Computed values

formula  symmetry  case  theory  result
BaSrCdO3  Imm2  -  DFT-PBEsol  formation energy -2.08 eV/atom
LiKCs₂Cl₄  P4mm  -  PET-OMat-S (machine-learned potential)  elastic constant C44 3.04 GPa; Poisson's ratio (Hill average) 0.346; longitudinal speed of sound in a polycrystal 2.516 km/s; transverse speed of sound in a polycrystal 1.221 km/s; elastic Debye temperature 123.1 K
ordered Si₀.₅Ge₀.₅  P2₁/m  +1% biaxial strain parallel to (001)  DFT-PBEsol  longest distance from Si to its first shell of neighbours 2.418 Å; strain normal to the (001) plane -0.457 %
SnPtCuAu  F-43m  -  rev-vdW-DF2  calculated band gap 0.00 eV